Cu9Ag (Cmmm)
functional: DFT-r2SCAN
mean Bader charge (Cu): 0.02 e
mean Bader charge (Ag): -0.19 e

C11H13N5 (C2/c)
functional: r2SCAN+rVV10
mean Bader charge (C): 0.43 e
mean Bader charge (H): 0.11 e
mean Bader charge (N): -1.24 e

Al1 Li4 O8 Rh3 (R-3m)
functional: DFT-r2SCAN
mean Bader charge (Li): 0.91 e
mean Bader charge (Al): 2.57 e
mean Bader charge (Rh): 1.28 e
mean Bader charge (O): -1.26 e

Cs2Ce(PO4)2 (P-3m1)
functional: DFT-r2SCAN
mean Bader charge (Cs): 0.90 e
mean Bader charge (Ce): 2.56 e
mean Bader charge (P): 3.86 e
mean Bader charge (O): -1.51 e

Br6 Gd1 Y1 (C2)
functional: r2SCAN+rVV10
mean Bader charge (Gd): 2.00 e
mean Bader charge (Y): 2.09 e
mean Bader charge (Br): -0.68 e

CaPd2P2 (P4/mmm)
functional: DFT-r2SCAN
mean Bader charge (Ca): 1.45 e
mean Bader charge (Pd): -0.22 e
mean Bader charge (P): -0.51 e

Ga1 La2 Zn2 (Cmmm)
functional: DFT-r2SCAN
mean Bader charge (La): 1.22 e
mean Bader charge (Zn): -0.67 e
mean Bader charge (Ga): -1.10 e

γ-NaAlO2
functional: DFT-r2SCAN
mean Bader charge (Na): 0.87 e
mean Bader charge (Al): 2.56 e
mean Bader charge (O): -1.72 e

Ge4 La2 Rh3 Ta1 (P-4m2)
functional: DFT-r2SCAN
mean Bader charge (La): 1.57 e
mean Bader charge (Ta): 1.03 e
mean Bader charge (Rh): -0.96 e
mean Bader charge (Ge): -0.33 e

Mg1 Rb2 Se6 U2 (C2/m)
functional: r2SCAN+rVV10
mean Bader charge (Rb): 0.81 e
mean Bader charge (Mg): 1.69 e
mean Bader charge (U): 1.97 e
mean Bader charge (Se): -1.21 e

Y2Ge (P-62m)
functional: DFT-r2SCAN
mean Bader charge (Y): 1.25 e
mean Bader charge (Ge): -2.49 e

ordered Rb0.5K0.5Au2As (I-4)
functional: r2SCAN+rVV10
mean Bader charge (Rb): 0.82 e
mean Bader charge (K): 0.85 e
mean Bader charge (Au): -0.36 e
mean Bader charge (As): -0.12 e

Au6 Sn1 Y1 (C2/m)
functional: DFT-r2SCAN
mean Bader charge (Y): 1.85 e
mean Bader charge (Au): -0.44 e
mean Bader charge (Sn): 0.79 e

Cs3 Sb2 Sc1 (Ibam)
functional: r2SCAN+rVV10
mean Bader charge (Cs): 0.69 e
mean Bader charge (Sc): 1.55 e
mean Bader charge (Sb): -1.81 e

pyrite-type GeN2 (Pa-3)
functional: DFT-r2SCAN
mean Bader charge (Ge): 2.14 e
mean Bader charge (N): -1.07 e

Ca2 F6 Zn1 (P21/c)
functional: DFT-r2SCAN
mean Bader charge (Ca): 1.70 e
mean Bader charge (Zn): 1.48 e
mean Bader charge (F): -0.81 e

As1 Lu1 Pd1 (P-62m)
functional: DFT-r2SCAN
mean Bader charge (Lu): 1.70 e
mean Bader charge (Pd): -0.60 e
mean Bader charge (As): -1.10 e

Ir7 Zn1 (Fm-3m)
functional: DFT-r2SCAN
mean Bader charge (Ir): -0.11 e
mean Bader charge (Zn): 0.80 e

PuIrIn5 (P4/mmm)
functional: DFT-r2SCAN
mean Bader charge (Pu): 1.08 e
mean Bader charge (Ir): -1.37 e
mean Bader charge (In): 0.06 e

Bi1 Ca1 N1 O5 (Imm2)
functional: r2SCAN+rVV10
mean Bader charge (Ca): 1.61 e
mean Bader charge (Bi): 1.93 e
mean Bader charge (N): 0.88 e
mean Bader charge (O): -0.89 e

CrMn2Co3 (Cmmm)
functional: DFT-r2SCAN
mean Bader charge (Cr): 0.64 e
mean Bader charge (Mn): 0.47 e
mean Bader charge (Co): -0.53 e

Cr1 In2 Rh4 Sc1 (P4/mmm)
functional: DFT-r2SCAN
mean Bader charge (Sc): 1.60 e
mean Bader charge (Cr): 0.92 e
mean Bader charge (Rh): -0.89 e
mean Bader charge (In): 0.52 e

KAuS5 (Ibam)
functional: DFT-r2SCAN
mean Bader charge (K): 0.86 e
mean Bader charge (Au): 0.10 e
mean Bader charge (S): -0.19 e

Cs1 Mo1 O6 Pa1 (Imma)
functional: DFT-r2SCAN
mean Bader charge (Cs): 0.92 e
mean Bader charge (Pa): 3.01 e
mean Bader charge (Mo): 2.94 e
mean Bader charge (O): -1.14 e